{"compound": "hexagonal FeIn2Y6", "space_group": "P-62m", "system": "neutral Y vacancy (14-fold site), 27-atom host supercell, chemical potentials taken from the elemental phases", "method": "r²SCAN", "remark": "doubtful: it includes the strain energy of another functional's geometry", "formation enthalpy [eV]": 1.57}